Crystal; Symmetry; System; Method; Remark; Result
the aqueous cleavage of the Ga-P bond of Ga(OH)2(H2O)-PH2 (a cluster model of GaP) by HCl; -; 3 further explicit waters, etchant at 1 mol/L, its parts already together, a path on which the metal first binds the new group; PBE0-D3(BJ)/SMD//B3LYP-D4; "this method missed its lab check; includes the metal's uptake of water; the metal may hold too few waters"; "Gibbs free energy of the reactant complex relative to the separated reactants at 25 °C -32.1 kJ mol⁻¹; ΔG for forming the first intermediate, with the bond unbroken and a new non-water ligand on the metal, from the separate reactants at 25 °C -59.9 kJ mol⁻¹; G(TS2, 3 H transfers) − G(separated reactants) at 25 °C 1.0 kJ mol⁻¹; Gibbs free energy change at 25 °C from the separated reactants to the second intermediate, with the bond intact and a new non-water ligand on the metal center -29.5 kJ mol⁻¹; Gibbs free energy of the product complex relative to the separated reactants at 25 °C -39.7 kJ mol⁻¹"
β-Si3N4; -; Ta interstitial defect, most stable geometry for each charge state; r²SCAN; not checked against measurements; "charge-state transition level (0/+) referenced to the VBM 3.03 eV; dε(+1/0)/dP, referenced to the VBM 2 meV/GPa; d(EC − ET)/dp, +1/0 level 13 meV/GPa"
dissociative attachment of a free electron to HfCl2Br (gas phase, products HfCl2⁻ and Br); -; -; B2GP-PLYP-D3(BJ)//ωB97X-D3(BJ); not checked against measurements; thermochemical reaction threshold ΔE(0 K) 3.21 eV
removal of one oxygen atom from an isolated RhO(OH) molecule to leave Rh(OH); -; -; CCSD(T)//ωB97X-D3(BJ); "not checked against measurements; some of this molecule's thresholds have a large triples correction"; BDE(0 K) 4.34 eV
amorphous TiO2 with 4.1×10¹⁴ OH/cm²; -; reaction O-H* + Mo(PhEt)2 → O-Mo(PhEt)(PhEt·H)* (Mo(PhEt)2 = bis(ethylbenzene)molybdenum), surface cell area 1.46 nm²; optB88-vdW//r²SCAN+rVV10; "r2SCAN+rVV10 missed its lab check on barriers; a lower path may exist; a spin crossing wasn't calculated; a structure isn't fully relaxed; its electronic state is in doubt; one patch of a glass that a learned potential made; the path was followed in a higher electronic state"; transition-state energy relative to the separated reactants -0.52 eV
Si–Si scission by 2 HF(aq) in Si(SiH3)F2-SiH3 (Si cluster model); -; associative reaction path, 1 M etchant as a preformed complex, 3 added explicit waters; ωB97M-V/SMD//B3LYP-D4; this method missed its lab check; "E_elec(RC) rel. to isolated reactants -30.8 kJ mol⁻¹; electronic energy of transition state 1 (silicon–fluorine bond formation) referenced to the infinitely separated reactants -32.4 kJ mol⁻¹; electronic energy of the intermediate adduct with respect to the isolated reactants -35.5 kJ mol⁻¹; electronic energy of the second transition state relative to the separated reactants (Si-Si breaks and 3 H transfers) 36.5 kJ/mol; relative electronic energy of the product complex (separated reactants set to zero) -178.8 kJ mol⁻¹"
[Sn(C6H5N3)(OH)(H2O)2]⁺ in aqueous solution; -; "distorted seesaw, singlet, ligand bound by 1 ring N, protonated at ring N; ligand, in any protonation state: benzotriazole"; B3LYP-D4/C-PCM with no outer waters; -; highest vibrational wavenumber in the harmonic approximation 3818 1/cm
isolated neutral Ti–Tl atom pair; -; lowest of the calculated electronic states; scalar-relativistic r²SCAN; -; "energy gap between the two lowest electronic configurations found at 2.2 Å 0.53 eV; energy gap between the two lowest electronic configurations found at 2.4 Å 0.37 eV"
amorphous In-Ga-Zn oxide (In:Ga:Zn = 5:1:3); -; "Zn atom (bonded to 5 O; 2.63 Å from the defect) at interstitial H (charge -1; as a hydroxyl; nearest metals Ga at 2.4 Å, Ga at 2.6 Å, Zn at 2.6 Å, In at 2.7 Å and In at 2.8 Å)"; r²SCAN; "not checked against measurements; a learned potential made the glass; it may ionize in a larger cell; metals trap two of the electrons, and in HSE06 such forms are almost never as stable as charge +1; includes a lasting rearrangement of the glass; without the cell's charged background, about 0.2 eV higher per unit of positive charge; with the core hole its sign may differ"; "Zn 1s binding energy shift in the initial-state approximation, relative to the Zn mean in the pristine film 0.21 eV; initial-state contribution to the Zn 1s binding energy shift, referenced to the same atom with no defect present 0.59 eV"
hydroxylated (101) face of α-cristobalite (SiO2) bearing 4.9 Q³ silanols per nm²; -; etch step (*O)3Si(OCH3) + HF(g) + H2O(g) → (*O)3SiF + CH3OH(g) + H2O(g) (HF replacing OCH3, with H2O as the proton's relay), cell area 1.63 nm²; r²SCAN+rVV10; -; "slab valence band maximum (VBM) including surface states, relative to vacuum, before reaction -7.68 eV; vacuum-referenced lowest unoccupied eigenvalue of the slab prior to the step -1.42 eV; E_HOMO − E_vac of the slab (after the step, any gaseous product desorbed) -8.19 eV; vacuum-aligned lowest unoccupied level of the product slab, free of gaseous products -1.58 eV"
SiH(CH3)3 adsorbed on Ir(111); -; -; r²SCAN+rVV10//rev-vdW-DF2; the same calculation in rev-vdW-DF2 missed its lab check on binding energies; "harmonic ΔG_ads at 200 °C, 10 Pa 0.49 eV; harmonic ΔG_ads at 300 °C, 10 Pa 0.71 eV; harmonic ΔG_ads at 400 °C, 10 Pa 0.92 eV"
Si(CH3)2(N(C(CH3)(NCH3))(CH3)) in the adsorbed state on the (111) face of Ni; -; -; rev-vdW-DF2; this method missed its lab check; ΔE_form (ref. CH4(g), NH3(g), SiH4(g), H2(g)) 2.37 eV
transition state of the gas-phase silylation MoHCp(CO)3 + SiH4 → Mo(SiH3)Cp(CO)3 + H2; -; singlet pathway; ωB97X-D3(BJ); -; "magnitude of the imaginary vibrational frequency 661 1/cm; d(Mo–H) of the additional bond between the reactants 1.72 Å; bond order (Mayer) of the additional Mo···H bonding interaction between the reactants 0.50; q_Hirshfeld (first reactant fragment) 0.08 e"
Ru; P63/mmc; free-standing 1.07 nm thick (0001) film, 5 atomic layers, 300 K, current along [11-20]; RPBE on rescaled r²SCAN geometries; not checked against measurements; "ballistic conductance per unit width 24.2 G₀/nm; ballistic Landauer conductance per cross-sectional area G/A 1.74 ×10¹⁵ S/m²; ballistic G/A as a fraction of the bulk value 1.21; conductivity ratio σ/σ_bulk assuming equal, constant relaxation times 1.02"
N on O's site in a stack of amorphous HfO2 and amorphous SiO2 between TiN(001) electrodes with 1.7 more O per nm²; -; 2.0 Å from the electrode's outer plane at interface 1 (with the amorphous HfO2), at a site bonded to 2 Hf + 1 Ti, 8.6×10¹³ per cm²; r²SCAN; "one site in one model; not checked against measurements"; formation energy at the metal gate Fermi level, chemical potentials from N2 and O2 molecules 3.37 eV
c-BN; -; N self-interstitial, charge 0, spin 1/2, about D2 symmetry, nucleus: N with 4 B at 1.53 to 1.58 Å, 2.24 Å from the atom with the most spin, mean of 4 alike; r²SCAN on HSE06 geometries; in a test radical the isotropic part was over 25% off the all-electron value; "¹⁴N isotropic hyperfine coupling constant 12.0 MHz; nitrogen-14 anisotropic hyperfine parameter (A∥ − a)/2 2.40 MHz"